DFT results

| Crystal | Space group | System | Method | Remark | Result |
|---|---|---|---|---|---|
| all-amorphous HfO2-on-Al2O3 stack | - | O atom (bonded to 3 Al at 1.80 to 1.86 Å; 4.1 Å from the defect's centre; 2.8 Å into the amorphous Al2O3 from the interface) at interstitial H (charge -1; 0.1 Å into the amorphous HfO2 from the interface) in a stack | r2SCAN ΔSCF on HSE06 geometries | atoms' shifts narrowly missed their lab check; one small model of the interface; includes a wider rearrangement of the stack | change in the same atom's O 1s binding energy on introducing the defect -0.11 eV |
| monoclinic HfO2(001) on amorphous SiO2 | - | O atom (bonded to 1 H at 0.96 Å and 2 Hf at 2.10 to 2.15 Å; bonded to the added H; 0.5 Å into the monoclinic HfO2 from the interface) at interstitial H (charge +1; 0.4 Å into the amorphous SiO2 from the interface) in a stack | PBEsol ΔSCF on HSE06 geometries | atoms' shifts narrowly missed their lab check; one small model of the interface | O 1s core-electron binding energy (CEBE) minus its mean inside the monoclinic HfO2 without the defect 1.91 eV; initial-state binding-energy shift ΔE_init of O 1s w.r.t. the interior average of pristine monoclinic-phase HfO2 0.98 eV; core-hole screening contribution to the O 1s binding energy shift, referenced to the average over interior sites of defect-free m-HfO2 0.93 eV |
| a-InGaZnO4 at a low density of 5.24 g/cm³ | - | O atom (of a hydroxyl; neighbours Zn at 1.97 Å (which has 5 O), In at 2.14 Å (6 O); H at 0.978 Å; 0.98 Å from the defect) at interstitial H (charge -1; as a hydroxyl; nearest metals Zn at 2.5 Å, In at 2.7 Å, In at 2.9 Å, Zn at 3.0 Å and In at 3.4 Å) | LAK ΔSCF on r2SCAN geometries | a learned potential made the glass; the structure isn't a minimum in HSE06; it may ionize in a larger cell; metals trap two of the electrons, and in HSE06 such forms are almost never as stable as charge +1; without the cell's charged background, about 0.2 eV higher per unit of positive charge | O 1s core-level binding energy shift relative to the O average in the defect-free film 0.12 eV |
| hydroxylated h-La2O3(0001) with 10.0 OH nm⁻² | - | surface O atom (bonded to H and 2 La; accepting an H bond from O; level with the surface's top heavy atom) | PBEsol ΔSCF on r2SCAN+rVV10 geometries | its lab check passed, but had no case like this; one of several forms of this termination; the surface is metastable, as it has a lower form; the substrate's O line converged slowly; a little less sure, as it converged slowly | O 1s CLS relative to the substrate component 1.89 eV |
| all-amorphous Al2O3-on-InGa3Zn2O8 stack | - | O atom (bonded to 4 Al at 1.87 to 2.25 Å; 2.5 Å into the amorphous Al2O3 from the interface) in a stack | PBEsol ΔSCF on HSE06 geometries | atoms' shifts narrowly missed their lab check; one small model of the interface; includes this model's interface dipole | O 1s core-electron binding energy shift (ΔCEBE), with the a-InGa3Zn2O8 interior average set to zero 1.10 eV; initial-state contribution to the O 1s core-level shift relative to the mean line inside the amorphous InGa3Zn2O8 0.26 eV; core-hole screening contribution to the O 1s shift with respect to the average line in the interior of the amorphous InGa3Zn2O8 0.84 eV |
| amorphous In-Zn oxide (In:Zn = 1:1) | - | O atom (neighbours In at 2.02 Å (which has 4 O), In at 2.04 Å (5 O), In at 2.27 Å (6 O)), defect-free, quenched sample 2 | HSE06 ΔSCF on r2SCAN geometries | not checked against measurements; a learned potential made the glass | O 1s core-level binding energy shift relative to the O average in the defect-free film 0.17 eV |
| hydroxylated m-ZrO2(001) slab with 7.5 bridge-bonded OH per nm² of surface | - | O atom (in ClMoO2; bonded to Mo, and to Zr of the surface) of the adsorbed product of the step O-H* + MoO2Cl2 → O-MoO2Cl* + HCl, coverage 0.93 per nm² | PBEsol ΔSCF on r2SCAN+rVV10 geometries | not checked against measurements; the product may have lower forms | ΔEB(O 1s) relative to Mo-bonded O in MoO2Cl2 gas -2.55 eV |
| amorphous In-Ga-Zn oxide (In:Ga:Zn = 2:2:1) | - | O atom (of a hydroxyl; neighbours Zn at 1.98 Å (which has 4 O), In at 2.16 Å (5 O); H at 0.983 Å; 0.98 Å from the defect) at interstitial H (charge -1; as a hydroxyl; nearest metals In at 2.5 Å, Zn at 2.5 Å, In at 2.9 Å, Zn at 3.0 Å and In at 3.2 Å) | LAK ΔSCF on r2SCAN geometries | a learned potential made the glass; metals trap two of the electrons, and in HSE06 such forms are almost never as stable as charge +1; includes a lasting rearrangement of the glass; without the cell's charged background, about 0.2 eV higher per unit of positive charge | O 1s core-level binding energy shift relative to the O average in the defect-free film 0.77 eV |
| SiO2 on (110) silicon (model 2) | - | O atom (bonded to 2 Si at 1.62 to 1.65 Å with an angle of 150°; 3.5 Å from the defect's centre; 0.1 Å into the amorphous SiO2 from the interface) at a Si dangling bond (backed by three Si, a centre of the Pb family) (charge 0; spin moment 1 μB; 1.2 Å into the Si from the interface) in a stack | HSE06 ΔSCF | atoms' shifts narrowly missed their lab check; one small model of the interface; the mean of any spin-split line | change in the same atom's O 1s binding energy on introducing the defect 0.01 eV |
| hydroxylated α-Al2O3(0001) surface with 15.3 bridging OH groups per nm² | - | O atom (in C12H27HfO3; bonded to C and Hf; accepting an H bond from O; O-C 1.42 Å, O-Hf 2.00 Å; one of 2 alike) of the adsorbed product of the step O-H* + Hf(OtBu)4 → O-Hf(OtBu)3* + tBuOH, coverage 0.73 per nm² | HSE06 ΔSCF on r2SCAN+rVV10 geometries | not checked against measurements; the product may have lower forms | core-level O 1s binding-energy shift (relative to O bonded to C and Hf in gaseous Hf(OtBu)4) -1.50 eV |
| hydroxylated monoclinic HfO2(-111), with 2.3 terminal OH and 2.3 bridging OH per nm² | - | O atom (bonded to S, and to Hf of the surface; one of 2 alike) of intact adsorbed MeSO3H, coverage 0.76 per nm² | r2SCAN ΔSCF on r2SCAN+rVV10 geometries | not checked against measurements; at best metastable, as a reacted form is lower | O 1s CLS w.r.t. the S-bound O site of gas-phase MsOH 0.05 eV; initial-state part of the O 1s shift (relative to O bonded to S in gaseous MeSO3H) 1.61 eV; final-state (screening) part of the O 1s shift (relative to O bonded to S in gaseous MeSO3H) -1.56 eV |
| low quartz (O2Si) | - | vacancy–H defect pair (Vac_Si–H_i), charge -1, atom: O with 1 H at 1.07 Å and 1 Si at 1.58 Å, 1.1 Å from the defect | HSE06 ΔSCF on r2SCAN geometries | such values missed their lab check | ΔBE(O 1s) vs. defect-free bulk -2.47 eV |
| clean Si(100)-p(2×2) with buckled dimers | - | O atom (bonded to C, and to Si of the surface) of intact adsorbed acetylacetone (enol), coverage 0.85 per nm² | PBEsol ΔSCF on r2SCAN+rVV10 geometries | not checked against measurements; at best metastable, as a reacted form is lower | O 1s core-level shift vs. C-bonded O in gaseous Hacac -0.33 eV |
| non-crystalline In-Ga oxide of metal composition In:Ga = 2:1 | - | O atom (neighbours Ga at 2.04 Å (which has 6 O), In at 2.12 Å (5 O), In at 2.19 Å (6 O), In at 2.26 Å (7 O)), defect-free, quenched sample 2 | HSE06 ΔSCF on r2SCAN geometries | not checked against measurements; a learned potential made the glass | O 1s core-level binding energy shift relative to the O average in the defect-free film 0.46 eV |
| HfO4Zr | Pc, monoclinic | O self-interstitial (O_i), polar orthorhombic phase, Hf and Zr in alternate (001) planes, charge -2, atom: O with 3 Zr at 2.09 to 2.85 Å, 1 Hf at 2.10 Å and 6 O at 2.30 to 2.70 Å, part of the defect | r2SCAN ΔSCF | such values missed their lab check | O 1s core-level shift with respect to the site-averaged pristine bulk value -1.15 eV; O 1s BE shift due to initial-state effects, relative to the pristine bulk value averaged over O sites -1.04 eV; core-hole screening component of the O 1s XPS chemical shift with respect to the mean over oxygen sites in the defect-free crystal -0.11 eV |
| all-amorphous Al2O3-on-In3GaZn2O8 stack | - | O atom (bonded to 2 Ga at 1.79 to 2.01 Å and 1 Zn at 1.95 Å; 3.5 Å from the defect's centre; 1.5 Å into the amorphous In3GaZn2O8 from the interface) at an O vacancy (charge +2; 0.1 Å into the amorphous In3GaZn2O8 from the interface) in a stack | PBEsol ΔSCF on HSE06 geometries | atoms' shifts narrowly missed their lab check; one small model of the interface; includes a wider rearrangement of the stack; atoms move off their sites | change in the same atom's O 1s binding energy on introducing the defect 0.99 eV; O 1s initial-state shift referenced to the same atom without the defect 1.06 eV; final-state relaxation contribution to the O 1s BE shift vs. the same atom with no defect -0.07 eV |
| In-Ga-Zn oxide (amorphous, 4:2:3 metal atomic ratio) | - | O atom (neighbours Zn at 2.01 Å (which has 5 O), In at 2.15 Å (5 O), In at 2.22 Å (6 O), In at 2.24 Å (5 O)), defect-free, quenched sample 5 | LAK ΔSCF on r2SCAN geometries | not checked against measurements; a learned potential made the glass | O 1s core-level binding energy shift relative to the O average in the defect-free film -0.23 eV |
| SiO2 on Si0.75Ge0.25(001) strained to Si | - | O atom (bonded to 2 Si at 1.61 to 1.68 Å with an angle of 150°; 2.5 Å from the defect's centre; 0.1 Å into the Si0.75Ge0.25 from the interface) at interstitial H (charge +1; 1.0 Å into the Si0.75Ge0.25 from the interface) in a stack | PBEsol ΔSCF on HSE06 geometries | atoms' shifts narrowly missed their lab check; one small model of the interface; the alloy is an ordered stand-in | change in the same atom's O 1s binding energy on introducing the defect 0.80 eV; O 1s initial-state shift referenced to the same atom without the defect 0.81 eV; final-state relaxation contribution to the O 1s BE shift vs. the same atom with no defect -0.01 eV |
| non-crystalline Ga-Zn oxide of metal composition Ga:Zn = 1:2 | - | O atom (neighbours Zn at 1.94 Å (which has 4 O), Zn at 2.03 Å (4 O), Ga at 2.08 Å (5 O), Zn at 2.17 Å (4 O); 3.08 Å from the defect) at an O vacancy holding one H (charge +1; as H on metal; the missing O was bonded to 2 Ga and 2 Zn; nearest metals Ga at 1.7 Å, Zn at 2.5 Å, Zn at 2.7 Å, Zn at 3.4 Å and Ga at 3.6 Å) | r2SCAN ΔSCF | not checked against measurements; a learned potential made the glass; includes a lasting rearrangement of the glass; without the cell's charged background, about 0.2 eV higher per unit of positive charge | O 1s core-level binding energy shift relative to the O average in the defect-free film 0.04 eV |
| bixbyite In2O3 | Ia-3 | interstitial H next to interstitial O, charge +1, atom: O with 1 O at 1.49 Å and 3 In at 2.16 to 2.25 Å, bonded to the defect's own O | HSE06 ΔSCF on r2SCAN geometries | such values missed their lab check | ΔBE(O 1s) vs. defect-free bulk 2.88 eV |
| TiN(001)/a-Al2O3/TiN(001) stack with 5.2 extra O atoms per nm² | - | O atom (bonded to 3 Al at 1.77 to 1.92 Å; 2.7 Å from the defect's centre; 3.8 Å into the amorphous Al2O3 from the electrode's outer plane) at H on O's site (1.8 Å into the amorphous Al2O3 from the electrode's outer plane) in a stack | r2SCAN ΔSCF | atoms' shifts narrowly missed their lab check; one small model of the interface; the stack has a lower, rebuilt form; the shift's zero is unsure by a few tenths of an eV | shift in the oxygen 1s core-electron binding energy from its mean between 3 and 5.5 Å from the metal in defect-free amorphous Al2O3 0.39 eV |
| rutile GeO2 | - | O vacancy defect (Vac_O), charge +2, atom: O with 3 Ge at 1.82 to 2.14 Å, 2.2 Å from the defect | r2SCAN ΔSCF | such values missed their lab check | ΔBE(O 1s) vs. defect-free bulk 1.16 eV; initial-state component of the oxygen 1s XPS chemical shift, referenced to the defect-free host 1.32 eV; final-state term of the O 1s CLS (referenced to the defect-free bulk) -0.16 eV |
| non-crystalline In-Zn oxide of metal composition In:Zn = 1:2 | - | O atom (neighbours Zn at 1.93 Å (which has 4 O), Zn at 2.00 Å (4 O), Zn at 2.17 Å (4 O), In at 2.23 Å (4 O); 2.59 Å from the defect) at interstitial H (charge -1; as H on metal; nearest metals Zn at 1.6 Å, In at 1.9 Å, Zn at 2.7 Å, Zn at 2.8 Å and Zn at 2.8 Å) | HSE06 ΔSCF on r2SCAN geometries | not checked against measurements; a learned potential made the glass; the structure isn't a minimum in HSE06; usually not the lowest form at this charge; without the cell's charged background, about 0.2 eV higher per unit of positive charge | O 1s core-level binding energy shift relative to the O average in the defect-free film 0.21 eV |
| all-amorphous Al2O3-on-SiO2 stack | - | O atom (bonded to 2 Si at 1.62 to 1.63 Å with an angle of 135°; 6.1 Å into the amorphous SiO2 from the interface) in a stack | HSE06 ΔSCF | atoms' shifts narrowly missed their lab check; one small model of the interface; includes this model's interface dipole | O 1s core-electron binding energy shift (ΔCEBE), with the a-Al2O3 interior average set to zero 0.68 eV |